DFT results

We ran HSE06 hybrid DFT on S on N's site next to a vacancy of N in wurtzite AlN in P63mc (charge +1, spin 1/2, about C1 symmetry, nucleus: N with 4 Al at 1.87 to 1.89 Å, 3.27 Å from the atom with the most spin, mean of 2 alike) and found that its isotropic ¹⁴N hyperfine coupling a is 15.5 MHz, its axial ¹⁴N hyperfine coupling b (A∥ = a + 2b) is 2.14 MHz, its quadrupole coupling eQVzz/h of ¹⁴N is -0.17 MHz, its field-gradient asymmetry η is 0.11, its net spin on the atom (in its Voronoi cell) is 0.045 electrons and its net s spin on the atom (in its PAW sphere) is 0.005 electrons.